[DSH] C2N4O4S3 (C2/c), at 4.5 GPa: calculated band gap = 3.3 eV
[HSE06] TaNb3Ni2Si4 (Cm, no. 8): formation energy = -0.8 eV per atom
[PET-OMat-S (machine-learned potential)] MgAu5Sn (P4/mmm, no. 123): elastic constant C44 = 18.05 GPa, Poisson's ratio (Hill average) = 0.420, longitudinal speed of sound in a polycrystal = 2.859 km/s, transverse speed of sound in a polycrystal = 1.062 km/s, elastic Debye temperature = 132.2 K
[r²SCAN] Sc4TaNbCo6 (I4/mmm, no. 139): bulk modulus = 128 GPa
[MACE-MPA-0 (machine-learned potential)] BaCu2O2 (I41/amd, no. 141): formation energy = -1.4 eV per atom
[Stillinger-Weber (force field)] Zn3Se2Te (P3m1, no. 156): bulk modulus = 77 GPa
[rev-vdW-DF2] Ag2SnCl6 (R-3, no. 148): elastic constant C33 = 24.67 GPa, elastic constant C44 = 7.05 GPa, Poisson's ratio (Hill average) = 0.295, longitudinal speed of sound in a polycrystal = 2.719 km/s, transverse speed of sound in a polycrystal = 1.466 km/s, elastic Debye temperature = 168.5 K
[PET-OMat-S (machine-learned potential)] MoSi7C8 (P3m1, no. 156) (remark: without LO-TO splitting): highest zone-center phonon = 897 cm⁻¹
[MACE-MPA-0 (machine-learned potential)] HfZrCu2Ga2 (P-6m2, no. 187): volume = 16 Å³ per atom
[MACE-MPA-0 (machine-learned potential)] V4Cu5O12 (C2/c, no. 15): volume = 11 Å³ per atom
[SOGGA] TlCuSnTe3 (P21/m, no. 11): density of states within about 0.4 eV of the Fermi level = 0.297 states/eV per atom
[MVS] NbZrInAl (P4mm, no. 99) (remark: doubtful): mean Fermi velocity = 4.162 10⁵ m/s
[LAK] W2CoPt (Pmmm, no. 47) (remark: doubtful: it includes the strain energy of another functional's geometry): formation energy = 0.1 eV per atom
[MACE-MPA-0 (machine-learned potential)] Sn3Zn2CdS3Se3 (Cm): volume = 28 Å³ per atom
[LAK] PbMnWO6 (P312, no. 149): magnetic moment = 0.3 μB per atom
[WC] SrMn2Al9 (P6/mmm, no. 191): magnetic moment = 0.2 μB per atom